Computed values

* HfZrO4 in P-1, Gd on Hf's site, an ordered alloy: DD-RSH-CAM (remark: this charge state isn't settled) nearest-neighbor Gd-O distance (charge state +1) 2.20 Å, distance of the Gd atom from the lattice site, charge +1 0.18 Å, nearest-neighbor Gd-O distance (charge state -1) 2.21 Å, distance of the Gd atom from the lattice site, charge -1 0.06 Å
* rutile SnO2 in P42/mnm, Gd on Sn's site: hybrid DFT (HSE06) nearest-neighbor Gd-O distance (charge state +1) 2.12 Å, distance of the Gd atom from the lattice site, charge +1 0.50 Å, nearest-neighbor Gd-O distance (charge state 0) 2.15 Å, distance of the Gd atom from the lattice site, charge 0 0.24 Å, nearest-neighbor Gd-O distance (charge state -1) 2.22 Å, distance of the Gd atom from the lattice site, charge -1 0.00 Å
* Cu2O in Pn-3m, Gd on Cu's site: hybrid DFT (HSE06) nearest-neighbor Gd-O distance (charge state +2) 2.17 Å, distance of the Gd atom from the lattice site, charge +2 1.06 Å, nearest-neighbor Gd-O distance (charge state +1) 2.17 Å, distance of the Gd atom from the lattice site, charge +1 1.10 Å
* cubic Y₂O₃, Gd incorporated on the Y sublattice, Wyckoff 24d, CN = 6 (O), d_avg = 2.28 Å: DFT (r2SCAN) (remark: this charge state isn't settled) nearest-neighbor Gd-O distance (charge state +1) 2.18 Å, distance of the Gd atom from the lattice site, charge +1 0.08 Å, nearest-neighbor Gd-O distance (charge state -1) 2.25 Å, distance of the Gd atom from the lattice site, charge -1 0.14 Å
* rock-salt MgO, Gd incorporated on the Mg sublattice: DD-RSH-CAM nearest-neighbor Gd-O distance (charge state +1) 2.22 Å, distance of the Gd atom from the lattice site, charge +1 0.00 Å, nearest-neighbor Gd-O distance (charge state 0) 2.24 Å, distance of the Gd atom from the lattice site, charge 0 0.01 Å
* β-Ga₂O₃, Gd incorporated on the Ga sublattice, 4i Wyckoff site, 6 O neighbours, mean distance 2.00 Å: DD-RSH-CAM (remark: this charge state isn't settled) nearest-neighbor Gd-O distance (charge state +2) 2.09 Å, distance of the Gd atom from the lattice site, charge +2 0.38 Å, nearest-neighbor Gd-O distance (charge state +1) 2.17 Å, distance of the Gd atom from the lattice site, charge +1 0.24 Å, nearest-neighbor Gd-O distance (charge state 0) 2.18 Å, distance of the Gd atom from the lattice site, charge 0 0.19 Å
* α-Al2O3 in R-3c, Gd on Al's site: hybrid DFT (HSE06) nearest-neighbor Gd-O distance (charge state +2) 2.09 Å, distance of the Gd atom from the lattice site, charge +2 0.44 Å, nearest-neighbor Gd-O distance (charge state +1) 2.08 Å, distance of the Gd atom from the lattice site, charge +1 0.44 Å, nearest-neighbor Gd-O distance (charge state 0) 2.06 Å, distance of the Gd atom from the lattice site, charge 0 0.42 Å
* low quartz (SiO₂), Gd incorporated on the Si sublattice: DFT (r2SCAN) nearest-neighbor Gd-O distance (charge state +3) 2.08 Å, distance of the Gd atom from the lattice site, charge +3 2.43 Å, nearest-neighbor Gd-O distance (charge state +2) 2.16 Å, distance of the Gd atom from the lattice site, charge +2 1.71 Å, nearest-neighbor Gd-O distance (charge state +1) 2.08 Å, distance of the Gd atom from the lattice site, charge +1 1.56 Å